We ran rVV10 on tetragonal CoCuPt4Ru2 (P4/mmm, #123) (ε_biax = -0.5% in the (001) plane) and found that its net magnetization is 0.6 μB per atom.
We ran r²SCAN on tetragonal Co3Ni2 (P4/mmm, #123) and found that its net magnetization is 1.4 μB per atom. In experiments on Co0.6Ni0.4 (alloy, Fm-3m), the saturation moment per atom is 1.33 μB.
When trigonal Ba3HfMnO9Ti (P3m1, #156) is calculated with PBEsol+SOC, the net magnetization is 0.2 μB per atom.
When TbTe (Fm-3m) (+2% biaxial strain in the (110) plane, other dimensions held) is calculated with HSE, the net magnetization is 3.1 μB per atom.
When rhombohedral Co3Cu2Ni2 (R3m, #160) (6 GPa) is calculated with MS-B86bl, the net magnetization is 0.9 μB per atom.
We ran LDA on rhombohedral Al4Fe2Mn (R-3m, #166) (20 GPa) (remark: doubtful) and found that its net magnetization is 0.0 μB per atom.
When trigonal CuF6Ge (P-3, #147) is calculated with BEEF-vdW, the net magnetization is 0.2 μB per atom.
We ran HSEsol on orthorhombic C2MnY (Cmcm, #63) (up-down-up-down spin configuration) and found that its net magnetization is 0.0 μB per atom.
When orthorhombic Al2Cr (Pnma, #62) (spin-polarized, FM) is calculated with r²SCAN+SOC, the net magnetization is 0.6 μB per atom.
When CoB2O4 (C2/c) (spins up-up-down-down) is calculated with N12, the net magnetization is 0.0 μB per atom.
When CrAu5 (Cmmm) is calculated with GGA-PBEsol, the net magnetization is 0.7 μB per atom.
When Mn2C (Pnnm) (spins up-up-down-down) is calculated with GGA-PBEsol, the net magnetization is 0.0 μB per atom.
When rhombohedral Co4FeNi2 (R3m, #160) (ε_biax = -0.5% in the (0001) plane) is calculated with GGA-PBEsol, the net magnetization is 1.4 μB per atom.
When orthorhombic Co4GeSiY2 (Amm2, #38) (AFM, alternating (010) planes) is calculated with r²SCAN, the net magnetization is 0.0 μB per atom.
When rhombohedral Ni4O8Sr (R-3m, #166) is calculated with r²SCAN, the net magnetization is 0.1 μB per atom.
When tetragonal BaGe2Mn2 (I4/mmm, #139) (AFM, alternating (001) planes) is calculated with GGA-PBEsol, the net magnetization is 0.0 μB per atom.